Computed values

1. Ta-Ni compound Ta2Ni3 (P4/nmm, tetragonal), (001) surface, slab: large: RPBE adsorption energy of H by RPBE -0.429 eV
2. hafnium nitride (Hf3N) (R-3c, rhombohedral), O at an interstitial site (O_i): r2SCAN meta-GGA binding energy of one added O atom 5.27 eV, volume that one added O atom takes up 0.3 Å³, change of the cell's net moment with one O atom added 0.00 μB